The (11-20) surface of InAl3P4 [P3m1] (4.0 Å film) was studied in GGA-PBE, where its electron affinity χ equals 3.72 eV.

Within GGA-PBEsol, CaZnO$_2$(11$\bar{2}$0) [R$\bar{3}$m, No. 166] (film 8.0 angstroms in thickness) is found to have an electron affinity χ of 2.66 eV.

Within HSE06+D3(BJ), LiInTe$_2$(11$\bar{2}$0) [P3m1, No. 156] (film 9.0 angstroms in thickness) is found to have an electron affinity χ of 4.19 eV.

HfSnO$_4$(100) [P2$_1$/m, No. 11] (film 11.3 angstroms in thickness) was studied in r2SCAN meta-GGA, where its electron affinity χ equals 4.53 eV.

Within optB86b-vdW, a sheet of HfS3 [P21/m] (1 layer) is found to have an electron affinity χ of 4.99 eV.

Within r2SCAN meta-GGA, a sheet of BN [Fmm2] (2 layers) is found to have an electron affinity χ of 1.29 eV. In the lab, BN (cubic, F-43m) shows an electron affinity of -0.3 eV.

Within GGA-PBE, MgSnSTe(11$\bar{2}$0) [R3m, No. 160] (film 10.1 angstroms in thickness) is found to have an electron affinity χ of 3.82 eV.

The (010) surface of Sc2Se3 [Pnma] (5.7 Å film) was studied in HSE06 hybrid DFT, where its electron affinity χ equals 4.20 eV.

Mg$_5$S$_4$Te(11$\bar{2}$0) [R$\bar{3}$m, No. 166] (film 3.8 angstroms in thickness) was studied in RPBE, where its electron affinity χ equals 2.86 eV.

Within GGA-PBEsol, the (110) surface of C [Fd-3m] (15.1 Å film, hydrogen-capped) is found to have an electron affinity χ of 0.95 eV.

The (0001) surface of alpha-quartz SiO2 [P3121] (9.1 Å film) was studied in DFT-LDA, where its electron affinity χ equals 4.98 eV. Experimentally, SiO2 (phase not stated) has an electron affinity of 0.9 eV.

A sheet of Sc2Se2Te [R-3m] (3 layers) was studied in HSE06 hybrid DFT, where its electron affinity χ equals 4.43 eV.